Calculated properties

YBiO<sub>2</sub>I<sub>2</sub> (space group P4mm), under biaxial strain of +1% in the (001) plane | r²SCAN+D3(BJ) | lowest zone-centre optic mode frequency (negative when imaginary): 43.13 cm^-1
KMoCl<sub>6</sub> (space group R-3) | vdW-DF | lowest zone-centre optic mode frequency (negative when imaginary): 64.97 cm^-1
Ti<sub>3</sub>S<sub>2</sub>Se<sub>4</sub> (space group P3m1) | r²SCAN+D3(BJ) | lowest zone-centre optic mode frequency (negative when imaginary): 26.39 cm^-1
CuGePTe (space group R3m) | WC | lowest zone-centre optic mode frequency (negative when imaginary): 51.49 cm^-1
PbCdSnS<sub>3</sub> (space group P3m1) | DFT-HSE06 | lowest zone-centre optic mode frequency (negative when imaginary): 36.49 cm^-1
HfPdZn2 (space group F-43m) | DFT-PBEsol | lowest zone-centre optic mode frequency (negative when imaginary): 126.6 cm^-1
RbIn2TlSe4 (space group P-6m2), -2% biaxial strain in the (10-10) plane | DFT-PBEsol | lowest zone-centre optic mode frequency (negative when imaginary): 36.33 cm^-1
SrCa2O3 (space group Immm) | MACE-MPA-0+D3(BJ) (machine-learned potential) | lowest zone-centre optic mode frequency (negative when imaginary): -164.2 cm^-1
CrIr<sub>3</sub> (space group Pm-3m), under biaxial strain of +1.5% in the (110) plane | PET-OMat-S (machine-learned potential) | lowest zone-centre optic mode frequency (negative when imaginary): 91.94 cm^-1
ordered Sn<sub>0.375</sub>Ge<sub>0.625</sub> (space group Cm), under biaxial strain of +3% in the (001) plane | GFN1-xTB (tight binding) | lowest zone-centre optic mode frequency (negative when imaginary): 39.09 cm^-1
Na<sub>2</sub>TlNbO<sub>4</sub> (space group I-42m) | AM05 | lowest zone-centre optic mode frequency (negative when imaginary): -31.12 cm^-1 | average electronic part of the relative permittivity: 3.783 | polarization-averaged long-wavelength refractive index: 1.945 | birefringence (n<sub>e</sub> − n<sub>o</sub>): -0.053
SrCr<sub>2</sub>C<sub>2</sub> (space group I4/mmm) | DFT-r2SCAN | lowest zone-centre optic mode frequency (negative when imaginary): 74.87 cm^-1
K<sub>4</sub>ZnSb<sub>2</sub> (space group R-3m), under biaxial strain of -1% in the (10-10) plane | DFT-HSE06 | lowest zone-centre optic mode frequency (negative when imaginary): 24.20 cm^-1
CoCrO<sub>3</sub> (space group R-3) | DFT-PBEsol | lowest zone-centre optic mode frequency (negative when imaginary): 251.3 cm^-1
In<sub>2</sub>AsBi (space group I-42d) | DFT-r2SCAN | lowest zone-centre optic mode frequency (negative when imaginary): 33.35 cm^-1
Ca<sub>2</sub>MgTe<sub>2</sub>S (space group Immm) | BEEF-vdW | lowest zone-centre optic mode frequency (negative when imaginary): -161.8 cm^-1